Simulation summary

With r2SCAN+U, we obtain for Tb2NiMnO6 [P21/c] (remark: 4f moments left out) a net magnetic moment of 0.5 μB/atom.
With r²SCAN, we obtain for PrHfSbO<sub>6</sub> [P312] (remark: 4f moments left out) a net magnetic moment of 0.0 μB/atom.
With r²SCAN, we obtain for Sr<sub>4</sub>CoIr<sub>3</sub>O<sub>12</sub> [P-1] a net magnetic moment of 0.4 μB/atom.
With r²SCAN, we obtain for Ti<sub>4</sub>N<sub>5</sub> [I4/m] a net magnetic moment of 0.0 μB/atom.
Calculations on Na<sub>4</sub>ZrSe<sub>4</sub> [P4<sub>2</sub>/nmc] with r2SCAN+rVV10 yield a net magnetic moment of 0.0 μB/atom.
With r2SCAN+rVV10, we obtain for IrBe<sub>4</sub>Al [F-43m] a net magnetic moment of 0.0 μB/atom.
Calculations on CaIn<sub>2</sub>GeN<sub>4</sub> [I-42m] with r²SCAN yield a net magnetic moment of 0.0 μB/atom.
With r2SCANh, we obtain for PbSi<sub>53</sub> [F-43m] a net magnetic moment of 0.0 μB/atom.